formula  symmetry  case  functional  remark  result
(10-14) NiCl2 surface  -  reaction Ni* + 2 Cl* + 2 NH3(g) → Ni vacancy + Ni(NH2)2(g) + 2 HCl(g) at a top Ni atom (originally bonded to 5 Cl), cell area 1.44 nm²  rev-vdW-DF2//r²SCAN+rVV10  r2SCAN+rVV10 missed its lab check on which materials etch; another spin state is close in energy; its electronic state is in doubt  overall reaction energy per atom removed 4.46 eV
bare Ni(111) facet  -  reaction TiCl4 → TiCl3* + Cl* (dissociative adsorption), surface supercell of 0.83 nm²  transition-state theory on r²SCAN+rVV10  this method missed its lab check on barriers  log10 of the rate constant of crossing the barrier in s⁻¹ (from the adsorbed state, 100 °C) 9.5; log10 of the rate constant of crossing the barrier in s⁻¹ (from the adsorbed state, 200 °C) 10.2; log10 of the rate constant of crossing the barrier in s⁻¹ (from the adsorbed state, 300 °C) 10.7; log10 of the rate constant of crossing the barrier in s⁻¹ (from the adsorbed state, 400 °C) 11.1
Al3Ru2  I4/mmm  free-standing (101) slab, 1.26 nm thick,, 21 atomic planes thick, aluminum outermost on each side, initially 0.58 Å from the aluminum plane beneath, conduction along [010] at 300 K, decomposed by atomic-sphere weights  r²SCAN  -  share of the ballistic conductance (layer 1 from the top, Al) 1.1 %; share of the ballistic conductance (layer 2 from the top, Al) 2.2 %; share of the ballistic conductance (layer 3 from the top, Ru) 16.6 %; share of the ballistic conductance (layer 4 from the top, Ru) 8.2 %; share of the ballistic conductance (layer 5 from the top, Al) 1.0 %; share of the ballistic conductance (layer 6 from the top, Al) 0.6 %
β-Si3N4  P63/m  C on Si's site next to Ge on Si's site, net spin 1 μB at charge +1 and 0 μB at charge 0, in a metastable form at charge 0  DD-r²SCAN  -  mass-weighted displacement ΔQ between the charge states (+1/0) 4.01 amu^½ Å; largest displacement of an atom between the charge states (+1/0) 0.69 Å
wurtzite AlN  P63mc  Au on Al's site, net spin 3 μB at charge +1 and 2 μB at charge 0  DD-r²SCAN + one-dimensional multiphonon theory with HSE06 coupling  other routes probably dominate; depends on where the coupling is taken; such values missed their lab check badly, and real capture can be far faster  direct multiphonon capture cross-section at 300 K (hole capture at charge 0) 7.4e-21 cm²
zircon-type ZrSiO4  -  substitutional Y on the Zr site paired with substitutional N on the O site (Y_Zr–N_O), charge 0, spin 1, about Cs symmetry, nucleus: O with 1 Si at 1.63 Å and 2 Zr at 2.15 to 2.30 Å, 2.6 Å from the atom with the most spin, mean of 2 alike  r²SCAN on HSE06 geometries  -  quadrupole coupling eQVzz/h of ¹⁷O -2.22 MHz; net spin on the atom (in its Voronoi cell) 0.071 electrons
Ru(acac)3* → Ru(acac)2* + acac* step on ruthenium (0001) bearing 5.0 adsorbed CH3 per nm²  -  1.59 nm² cell, acac: acetylacetonate  harmonic transition-state theory on RPBE//rev-vdW-DF2  the barrier may be too high, as the path starts above the reactants' lowest state; a lower path may have been missed; may be too fast, as any rise to the separated fragments isn't counted  log10 of the reaction probability per collision from the gas (300 °C, if the layer doesn't block it) -53.5
reaction Ti(N(CH3)2)4* → Ti(CH3NCH2)(N(CH3)2)3* + H* on Si-terminated C54-TiSi2(111) precovered with 13.2 H per nm²  -  A = 1.82 nm²  harmonic transition-state theory on RPBE//rev-vdW-DF2  the surface itself rearranges; the layer rearranges into a lower form than its reference; the layer has a lower arrangement that the search missed; counts from the reactant's rearranged layer; the search may have missed a lower arrangement of the layer; may include a further rebuilding of the surface; may be too fast, as any rise to the separated fragments isn't counted; the reactant is unbound in this method, so this means little  log10 of the forward rate constant in s⁻¹ (200 °C) -12.2; log10 of the forward rate constant in s⁻¹ (300 °C) -8.3; log10 of the forward rate constant in s⁻¹ (400 °C) -5.6
LaF3(0001)  -  ligand transfer F* + AlCl(CH3)2 → Cl* + AlF(CH3)2, which hands Cl to a top La atom (originally bonded to 9 F; already with 1 Cl in place of as many F), 1.33 nm² cell  r²SCAN+rVV10  -  zero-point correction to the adsorption energy before reaction 0.05 eV
adsorbate-free Si(111) (2×2) surface with adatoms and rest atoms  -  C atom (in CH3; bonded to 3 H, and to Si of the surface) of reacted GaMe3 (split into C2H6Ga (on Si) and CH3 (on Si)), surface concentration Γ = 0.65 nm⁻²  HSE06 ΔSCF on r²SCAN+rVV10 geometries  its lab check passed, but had no case like this; the real surface's full reconstruction is left out; other products may be lower  core-level C 1s binding energy (from the vacuum level of the adsorbate-free surface, calibrated to one measured line) 288.87 eV
AlV2C  P6_3/mmc  O bound to the V vacancy, O adjacent to 3 Al and 1 V  r²SCAN  not checked against measurements  binding energy of interstitial O to the vacancy (positive if they attract, without zero-point energy) 0.40 eV; binding energy of interstitial O to the vacancy (positive if they attract, with zero-point energy) 0.40 eV
indium gallium oxide (amorphous, 1 In per 5 Ga)  -  O atom (bonded to 3 Ga at 1.87 to 2.00 Å), pristine structure from quench run 7  r²SCAN  such values missed their lab check; a learned potential made the glass  quadrupole coupling C_Q of ¹⁷O 3.34 MHz; field-gradient asymmetry η 0.62